Simulation summary

r²SCAN+rVV10//rev-vdW-DF2 predicts that CHCCHCO* → CCCHCO* + H* on the Si-terminated CoSi2(111) surface (remark: not checked against measurements) has an energy of reaction with all species adsorbed separately of 0.76 eV.

optB88-vdW//rev-vdW-DF2 gives acac ligand loss from AlH2(acac)* to give AlH2* and acac* on RhAl(110) with Al/Rh termination (acac: acetylacetonate) (remark: this method puts whole depositions too far uphill) an energy of reaction with all species adsorbed separately of 1.53 eV.

RPBE//rev-vdW-DF2 gives the dissociation of adsorbed SiHCl3 into adsorbed SiHCl2 and Cl on the Ni/Si-terminated NiSi(111) surface (remark: not checked against measurements) an energy of reaction with all species adsorbed separately of -1.21 eV.

rev-vdW-DF2 gives SiBr2Cl* → SiBr2* + Cl* on Si-terminated TiSi(210) (b < c < a) (remark: not checked against measurements) an energy of reaction with all species adsorbed separately of -0.18 eV.

optB88-vdW//rev-vdW-DF2 predicts that CC(O)O* → CO2* + C* on Ir(111) (remark: not checked against measurements) has an energy of reaction with all species adsorbed separately of -0.26 eV.

optB88-vdW//rev-vdW-DF2 gives the reaction Ni(EtCp)* + H* → Ni* + EtCpH* on Si-terminated NiSi2(111) (EtCpH: 1-ethylcyclopentadiene) (remark: this method puts whole depositions too far uphill) an energy of reaction with all species adsorbed separately of 0.11 eV.

r²SCAN+rVV10 predicts that the reaction Ru(dmbd)(CO)3 → C9H9O3Ru* + H* (dissociative adsorption; dmbd = 2,3-dimethylbutadiene) on Pt(111), with a quarter layer of O in fcc hollows (2×2) (1.07 nm² slab cell) (remark: not checked against measurements; its electronic state is in doubt) has a reaction energy from separated reactants to product of -0.70 eV and a product energy referenced to the separated reactants, at the energetically preferred site found of -1.65 eV.

rev-vdW-DF2//r²SCAN+rVV10 predicts that the etch step *MoI2 + *I → MoI3(g) (the Mo is an adatom, and takes I from the terrace) on I-covered Mo(110) (3.6 I atoms per nm² on the terrace) (lateral cell area of 1.12 nm²) (remark: not checked against measurements; another form of the site takes a further ligand with no barrier; the open-shell product is less sure) has an energy of reaction with the products at infinite separation of 6.73 eV.

rev-vdW-DF2 on r²SCAN+rVV10 geometries predicts that the reaction Na-O + H2O → Na-OH + H-O of one molecule with one Na-O bond in a-Na2Si2O5 (at one 2.2 Å bond picked for a low transition state and for a low product, with the attacked Na bonded to 3 O, and the leaving O to 1 Si and 2 Na at angles of 87° and 145° to the bond) (remark: the same calculation in r2SCAN+rVV10 missed its lab check on reaction energies; a learned potential made the glass; other bonds change too; the search is unsure in glasses with a metal; the product is barely a minimum) has an overall reaction energy from the free gas molecule and guest-free glass to the product (negative if downhill) of -0.89 eV.

r²SCAN on r²SCAN+rVV10 geometries gives the reaction Sc-O + H2O → Sc-OH + H-O of one molecule with one Sc-O bond in a-Sc2O3 (at one representative 2.04 Å Sc–O bond, attacked Sc coordinated by 5 O, leaving O by 4 Sc at 88°, 89° and 134° to that bond) (remark: the same calculation in r2SCAN+rVV10 missed its lab check on reaction energies; a learned potential made the glass; other bonds change too; the search is unsure in glasses with a metal; the molecule falls apart with no barrier; the attacked bond doesn't fully break) an overall reaction energy from the free gas molecule and guest-free glass to the product (negative if downhill) of 0.86 eV.

optB88-vdW//rev-vdW-DF2 predicts that the Co(PF3)4* fragmentation step giving Co(PF3)3* + PF3* on a CoAl(110) slab with an Al/Co mixed termination (remark: this method puts whole depositions too far uphill) has an energy of reaction with all species adsorbed separately of -1.44 eV.

r²SCAN+rVV10//rev-vdW-DF2 predicts that the Langmuir–Hinshelwood step cyclo[CCHCHCHCHCH](a) + O(a) → cyclo[CCHCHCCHCH](a) + OH(a) over W(110) (remark: not checked against measurements) has an energy of reaction with all species adsorbed separately of 1.14 eV.

r²SCAN+rVV10 gives the reaction Cl* + H* → HCl(g) (recombinative desorption) at neighbouring atoms of two dimers in one row (Si-Cl and Si-H) on otherwise clean Si(001)-2×1 with one Sn atom occupying the closest equivalent top site that is not bonded to the site (2.36 nm² slab cell) (remark: not checked against measurements; a state with two lone dangling bonds may have a lower, spin-polarized form) an E_rxn to fully separated products of 2.76 eV, an energy of reaction to the adsorbed products (desorption not included) of 2.37 eV and an E_des of the gaseous product of 0.39 eV.

rev-vdW-DF2 predicts that the reaction C2H6* → C2H5* + H* on Ru(10-15) (remark: not checked against measurements) has an energy of reaction with all species adsorbed separately of -0.41 eV.

RPBE//r²SCAN+rVV10 predicts that the etch step (*N)2(*NH)SiF + CHF3(g) → (*N)2SiF2 + *NH(CHF2) (CHF3 breaking the Si-N back bond (to *NH)) on β-Si3N4(0001) with surface densities of 6.0 NH2/nm² and 6.0 NH/nm² (lateral cell area of 1.50 nm²) (remark: not checked against measurements; other bonds change too) has an energy change of reaction from isolated reactants to product, best site found of 3.31 eV.

r²SCAN+rVV10 gives the reaction SiH2Cl* → SiHCl* + H* (decomposition of an adsorbed fragment; the group's H moves to a surface Si atom that is three or more bonds from its site, and its Si atom bonds to a surface Si atom that is two bonds from its site) at the two atoms of one dimer (Si-SiH2Cl and Ge-Cl) on Si(001) 2×1 surface without co-adsorbates (2.36 nm² slab cell) (remark: not checked against measurements; a bare dimer is flat rather than buckled in some state) a reaction energy (ΔE_rxn) of -0.66 eV and an energy of reaction to the product, lowest-energy site found of -0.87 eV.